r2SCAN on r2SCAN+rVV10 geometries predicts that a C atom (bonded to 3 H and N; 2.0 Å above the adsorbate-free surface's top heavy atom) of intact adsorbed SiMe3(NMe2) on clean β-Si3N4(0001) surface (surface concentration Γ = 0.67 nm⁻²) (remark: the surface is metastable, as it has a lower form; at best metastable, as a reacted form is lower) has a Bader charge of C (ground state) of 0.25 e, a Bader charge of C (with the core hole, counting its charge) of -0.82 e and an adsorbate's gain of Bader electrons with the core hole (which overstates the charge transfer) of 0.14.
r2SCAN on r2SCAN+rVV10 geometries predicts that a C atom (bonded to 3 H and C; one of 4 alike) of intact adsorbed Si(OEt)4 on adsorbate-free Mo(110) (surface concentration Γ = 0.89 nm⁻²) (remark: partly dissociated, with a bond stretched by over 18%; the hole is probably overscreened in this small cell; a charge-transfer final state, so the main line may lie higher) has a Bader charge of C (with the core hole, counting its charge) of -1.11 e and an adsorbate's gain of Bader electrons with the core hole (which overstates the charge transfer) of 0.51.
r2SCAN on r2SCAN+rVV10 geometries gives a C atom (bonded to 2 H and 2 C; one of 2 alike) of gaseous 1,3-cyclohexadiene (chd) (isolated molecular species) a Bader charge of C (ground state) of 0.06 e and a Bader charge of C (with the core hole, counting its charge) of -1.06 e.
r2SCAN on r2SCAN+rVV10 geometries gives a C atom (bonded to 3 H and C; one of 3 alike) of intact adsorbed tBuOH on 0.25 ML O(hcp)/Ru(0001)-(2×2) (surface concentration Γ = 0.99 nm⁻²) a Bader charge of C (ground state) of -0.01 e and a range of the initial-state C 1s shifts over the like atoms (highest less lowest) of 0.20 eV.
r2SCAN gives the P_C-F_C associate in 4H-silicon carbide (4H polytype, +2 charge state, C site with 4 Si neighbors at 1.89 Å) a Bader charge of C (one atom 3.1 Å from the defect's centre) of -2.72 e, a Bader charge of C (mean over 2 atoms 3.4 Å from the defect's centre) of -2.71 e, a Bader charge of Si (one atom 3.4 Å from the defect's centre) of 2.16 e, a Bader charge of Si (one atom 3.7 Å from the defect's centre) of 2.65 e, a Bader charge of C (one atom 3.8 Å from the defect's centre) of -2.74 e and a Bader charge of C (one atom 3.9 Å from the defect's centre) of -2.74 e.
r2SCAN on r2SCAN+rVV10 geometries predicts that a C atom (bonded to 3 H and N; one of 3 alike) of intact adsorbed AlH3(NMe3) on bare RuAl(110) (coverage 1.00 per nm²) (remark: partly dissociated, with a bond stretched by over 18%; the hole is probably overscreened in this small cell; a charge-transfer final state, so the main line may lie higher) has a Bader charge of C (with the core hole, counting its charge) of -0.82 e and an adsorbate's gain of Bader electrons with the core hole (which overstates the charge transfer) of 0.44.
r2SCAN on r2SCAN+rVV10 geometries predicts that a C atom (bonded to 3 H and N; one of 2 alike) of intact adsorbed HNMe2 on O-terminated TiN(111) (1 ML of O on the sites of the next N layer, with H on one third of the O atoms) (surface concentration Γ = 1.08 nm⁻²) (remark: an idealized termination; at best metastable, as a reacted form is lower) has a Bader charge of C (ground state) of 0.28 e.
r2SCAN on r2SCAN+rVV10 geometries predicts that a C atom (bonded to 3 H and N; one of 4 alike) of intact adsorbed Zr(NEtMe)4 on hydroxylated (0001) surface of α-Al2O3 with a bridging OH density of 15.3 nm⁻² (surface concentration Γ = 0.73 nm⁻²) has a Bader charge of C (ground state) of 0.34 e, a Bader charge of C (with the core hole, counting its charge) of -0.79 e, an adsorbate's gain of Bader electrons with the core hole (which overstates the charge transfer) of 0.08 and a range of the initial-state C 1s shifts over the like atoms (highest less lowest) of 0.50 eV.
r2SCAN on r2SCAN+rVV10 geometries gives a C atom (in C3H7ClSi; bonded to 2 H, C and Si) of the adsorbed product of the step O-H* + O-Si(nPr)Cl2* → (O)2Si(nPr)Cl* + HCl (earlier: Si(nPr)Cl3 binds at O-H and loses Cl as HCl) on amorphous SiO2 bearing 4.1 OH groups per square nanometer (surface concentration Γ = 0.69 nm⁻²) (remark: one small patch, and a learned potential made the glass; the surface is metastable, as it has a lower form; the product may have lower forms) a Bader charge of C (ground state) of -0.70 e, a Bader charge of C (with the core hole, counting its charge) of -1.41 e and an adsorbate's gain of Bader electrons with the core hole (which overstates the charge transfer) of 0.12.
r2SCAN on r2SCAN+rVV10 geometries predicts that a C atom (in C4F5; bonded to 2 F and C) of reacted hexafluorobutadiene (split into C4F5 (on Ni and Si) and F (on Si)) on bare NiSi(010), in the setting Pnma, whose b is the shortest axis (coverage 0.89 per nm²) (remark: the thin slab distorts; the surface is metastable, as it has a lower form; other products may be lower) has a Bader charge of C (ground state) of 0.98 e, a Bader charge of C (with the core hole, counting its charge) of 0.20 e and an adsorbate's gain of Bader electrons with the core hole (which overstates the charge transfer) of 0.70.
r2SCAN on r2SCAN+rVV10 geometries gives a C atom (bonded to 3 H and C; one of 6 alike) of gaseous triisopropoxyborane (B(OiPr)3) (isolated molecular species) a Bader charge of C (ground state) of -0.04 e and a Bader charge of C (with the core hole, counting its charge) of -1.10 e.
r2SCAN on r2SCAN+rVV10 geometries gives a C atom (bonded to H and 2 C; one of 3 alike) of intact adsorbed aniline on bare Si(100) slab with p(2×2) dimer buckling (surface concentration Γ = 0.85 nm⁻²) a Bader charge of C (ground state) of -0.16 e and a range of the initial-state C 1s shifts over the like atoms (highest less lowest) of 0.29 eV.
r2SCAN on r2SCAN+rVV10 geometries predicts that a C atom (bonded to 3 H and N; C-N 1.44 Å) of intact adsorbed Al(NMe2)3 on pristine NiAl(110) (surface concentration Γ = 1.08 nm⁻²) has a Bader charge of C (ground state) of 0.39 e.
r2SCAN on r2SCAN+rVV10 geometries gives a C atom (in C10H10Co2O4; bonded to O and Co, and to 3 Rh of the surface) of reacted dicobalt hexacarbonyl tert-butylacetylene (split into C10H10Co2O4 (on Rh) and 2 × CO (on Rh)) on adsorbate-free Rh(111) (surface concentration Γ = 1.01 nm⁻²) (remark: other products may be lower) a Bader charge of C (ground state) of 0.66 e, a Bader charge of C (with the core hole, counting its charge) of -0.07 e and an adsorbate's gain of Bader electrons with the core hole (which overstates the charge transfer) of 1.10.
r2SCAN on r2SCAN+rVV10 geometries gives a C atom (bonded to 3 H and C; C-C 1.52 Å) of intact adsorbed Ru(EtCp)2 on bare Ir(111) (coverage 0.98 per nm²) (remark: partly dissociated, with a bond stretched by over 18%; at best metastable, as a reacted form is lower) a Bader charge of C (ground state) of 0.01 e.
r2SCAN on r2SCAN+rVV10 geometries gives a C atom (in C5HF6O2; bonded to H and 2 C) of reacted hexafluoroacetylacetone (enol) (split into C5HF6O2 (on Hf) and H (on O)) on amorphous HfO2 bearing 6.7 OH groups per square nanometer (surface concentration Γ = 0.84 nm⁻²) (remark: one small patch, and a learned potential made the glass; other products may be lower) a Bader charge of C (ground state) of 0.18 e, a Bader charge of C (with the core hole, counting its charge) of -1.20 e and an adsorbate's gain of Bader electrons with the core hole (which overstates the charge transfer) of 0.12.
r2SCAN on r2SCAN+rVV10 geometries gives a C atom (in C3H9Si; bonded to 3 H and Si; one of 2 alike) of reacted SiMe3Cl (split into C3H9Si (on Si and Ti) and Cl (on Ti)) on bare C54-TiSi2(001) (coverage 0.64 per nm²) (remark: the thin slab distorts; the surface is metastable, as it has a lower form; other products may be lower) a Bader charge of C (ground state) of -0.77 e, a Bader charge of C (with the core hole, counting its charge) of -1.41 e, an adsorbate's gain of Bader electrons with the core hole (which overstates the charge transfer) of 0.69 and a range of the initial-state C 1s shifts over the like atoms (highest less lowest) of 0.09 eV.
r2SCAN on r2SCAN+rVV10 geometries predicts that a C atom (bonded to H, 2 C and Ru; one of 4 alike) of intact adsorbed tricarbonyl(1,3-cyclohexadiene)ruthenium on bare Cu(111) (coverage 1.14 per nm²) (remark: at best metastable, as a reacted form is lower) has a Bader charge of C (ground state) of -0.10 e and a range of the initial-state C 1s shifts over the like atoms (highest less lowest) of 0.30 eV.
r2SCAN on r2SCAN+rVV10 geometries predicts that a C atom (bonded to O and Mo; one of 5 alike) of intact adsorbed Mo(CO)6 on bare (-111) surface of monoclinic ZrO2 (surface concentration Γ = 0.75 nm⁻²) has a Bader charge of C (ground state) of 0.95 e, a Bader charge of C (with the core hole, counting its charge) of 0.44 e, an adsorbate's gain of Bader electrons with the core hole (which overstates the charge transfer) of 0.15 and a range of the initial-state C 1s shifts over the like atoms (highest less lowest) of 0.49 eV.
r2SCAN on r2SCAN+rVV10 geometries predicts that a C atom (in C2H5Al; bonded to 3 H and C) of reacted AlEt3 (split into C2H5Al (on Co and Si) and 2 × C2H5 (on Si)) on bare CoSi2(111), ending in a Si-Co-Si trilayer (coverage 0.91 per nm²) (remark: other products may be lower) has a Bader charge of C (ground state) of 0.00 e, a Bader charge of C (with the core hole, counting its charge) of -1.11 e and an adsorbate's gain of Bader electrons with the core hole (which overstates the charge transfer) of 0.44.
r2SCAN on r2SCAN+rVV10 geometries gives a C atom (bonded to 3 H and Al; C-Al 2.03 Å) of intact adsorbed AlMe3 on bare a-InGaZnO4 (surface concentration Γ = 0.86 nm⁻²) (remark: one small patch, and a learned potential made the glass; at best metastable, as a reacted form is lower) a Bader charge of C (ground state) of -0.62 e, a Bader charge of C (with the core hole, counting its charge) of -1.35 e and an adsorbate's gain of Bader electrons with the core hole (which overstates the charge transfer) of 0.20.
r2SCAN gives the C-N pair (interstitial C and interstitial N) in CuAl2 (space group I4/mcm) (θ phase structure, 96-site supercell, 2.78 Å apart, sharing 2 host neighbours, C beside 4 Al, N beside 4 Al) (remark: leaves out electrons at density maxima between the atoms) a Bader charge of C of -2.52 e and a Bader charge of N of -2.38 e.
r2SCAN on r2SCAN+rVV10 geometries predicts that a C atom (in C3H9Si; bonded to 3 H and Si; one of 3 alike) of the adsorbed product of the step SiMe3(NMe2) → SiMe3* + NMe2* on adsorbate-free Pt(111) (surface concentration Γ = 0.94 nm⁻²) (remark: the program warned about the relaxation's electronic state; the product may have lower forms) has a Bader charge of C (ground state) of -0.75 e, a Bader charge of C (with the core hole, counting its charge) of -1.41 e and an adsorbate's gain of Bader electrons with the core hole (which overstates the charge transfer) of 0.46.
r2SCAN predicts that one additional C atom incorporated in an amorphous Ru50Ta50 matrix (in one cell, at the highest saddle of the easiest endless path, with nearby atoms Ru 2.01, Ta 2.09, Ta 2.10, Ta 2.12, Ru 2.31 Å away) (remark: a learned potential made the glass) has a Bader charge of C of -1.34 e, a rough partial volume of C of 7.8 Å³ and a largest displacement of a host atom (one of Ta) of 0.35 Å.
r2SCAN predicts that C hopping between interstitial positions in Ni2Al3 (space group #164) (at the highest-energy saddle point for 3D diffusion, C coordinated by 2 Ni and 3 Al) has a Bader charge of C of -1.91 e and a Bader volume of C of 13.8 Å³.
r2SCAN on r2SCAN+rVV10 geometries gives a C atom (in C8H24N4Ta; bonded to 3 H and N, and to W of the surface) of reacted Ta(NMe2)5 (split into C8H24N4Ta (on W) and C2H6N (on W)) on adsorbate-free W(110) (surface concentration Γ = 0.88 nm⁻²) (remark: other products may be lower) a Bader charge of C (ground state) of 0.19 e, a Bader charge of C (with the core hole, counting its charge) of -0.84 e and an adsorbate's gain of Bader electrons with the core hole (which overstates the charge transfer) of 0.64.
r2SCAN predicts that C trapped at a vacancy of Al in RhAl (space group Pm-3m) (C next to 1 Al and 4 Rh) has a Bader charge of C of -0.98 e and a Bader volume of C of 10.1 Å³.